The recoil ejection of Br from the surface of initially clean Cu(110) surface with Br at a coverage of 8.4 × 10¹⁴ cm⁻² (Br atom 0.16 Å below the topmost atom, with 5 Br-Cu bonds to the surface, 3.157 eV recoil along the outward surface normal, 0.72 nm² cell, 0 K, single trajectory) was studied in r²SCAN molecular dynamics (remark: may be off, as the trajectory didn't conserve energy well), where its restoring force on Br at 221.01 fs equals 0.16 eV/Å.